formula, symmetry, case, functional, remark, result
Zn5S2Te3, I-4m2, -, DFT-PBEsol, -, electron effective mass 0.10 m0
NbRh, -, "(001)-oriented film, about 11 Å thick, with Ta for the outermost Nb", HISS, -, work function Φ 4.6 eV
Fe7Ni, P4/mmm, "point defect Mn_Fe (site 2 of 3), 1 in 28", PBEsol+DMFT, -, maximum long-time d-shell magnetic moment in the paramagnetic phase 0.956 Bohr magnetons; largest equal-time local magnetic moment of any d shell 2.193 Bohr magnetons
Bi2Te3-type diindium tritelluride, -, "point defect Au_In, 12.5% Au", r2SCAN+D3(BJ)-ATM, -, electronic density of states near the Fermi level (within about 0.4 eV) 0.364 states/eV per atom
Ag2Zn3Ga2, C2/m, -, DFT-HSE06, doubtful: it includes the strain energy of another functional's geometry, formation enthalpy 0.0 eV per atom
RbKH2I4, I422, -, r2SCAN-L, -, V/N 36 Å^3/atom
MgRh2In, Fm-3m, -, PET-OMAD-S (machine-learned potential), -, formation enthalpy -0.5 eV per atom
delafossite ScCuO2, R-3m, "Ca substituting for Sc, 1 in 7", DFT-HSE06, doubtful: it includes the strain energy of another functional's geometry, substitutional energy 3.5 eV
GaAl5N4P2, P3m1, "neutral Ga interstitial, 36-atom cell", DFT-r2SCAN, -, displacement d_max of the most displaced host atom 2.009 Å
(101)-oriented PtNi5 surface, P4/mmm, 12.5 Å film, DFT-HSE06, doubtful: it includes the strain energy of another functional's geometry, γ_surf 1.2 J/m2
Li3Zn5Ag6, Amm2, -, DFT-PBEsol, doubtful: it relaxed to a cell whose proportions differ from the given one's by over 8%, 589 nm reflectivity 85.44 %; RI at 589 nm 0.670; k (589 nm) 3.953; RI at 193 nm 0.815; k (193 nm) 1.451
Fe8GaSn5Ge2, I4/mmm, -, DFT-r2SCAN, -, electronic density of states near the Fermi level (within about 0.4 eV) 0.462 states/eV per atom